Calculated properties

1. dissociation of adsorbed RuCl(CO)3 into adsorbed Ru(CO)3 and Cl on Ru(0001): rev-vdW-DF2 (remark: this method puts whole depositions too far uphill) reaction energy with each species adsorbed separately -0.16 eV
2. dissociation of adsorbed SiHCl2 into adsorbed SiHCl and Cl on Rh(111): RPBE//rev-vdW-DF2 (remark: not checked against measurements) reaction energy with each species adsorbed separately -0.51 eV
3. Si(100)-(2×1), with one Cl on each dimer atom, etch step (*Si)2SiCl2 → the surface without it + SiCl2(g) (SiCl2 leaving; once the site has reacted with 1 Cl2), 1.18 nm² cell: rev-vdW-DF2//r2SCAN+rVV10 (remark: not checked against measurements; includes the strain of a crowded layer) ΔE_rxn (to adsorbed products) 0.90 eV
4. hydroxylated monoclinic ZrO2(-111), with 4.5 bridging OH per nm², reaction [C4H10O3P]H* + Ru(EtCp)2 → [C4H10O3P]Ru(EtCp)* + EtCpH (Ru(EtCp)2 = bis(ethylcyclopentadienyl)ruthenium) at a full inhibitor layer of butylphosphonic acid (bound by BuPO3H2 + OH* → PC4H10O3* + H2O; 4.5 per nm²), less one molecule per cell,, 1.33 nm² cell: HSE06-D3(BJ)//r2SCAN+rVV10 (remark: not checked against measurements; the reference layer relaxed to a lower form) reaction energy before product desorption, relative to the separated reactants 1.24 eV, ΔE_rxn (separated reactants → separated products) 2.16 eV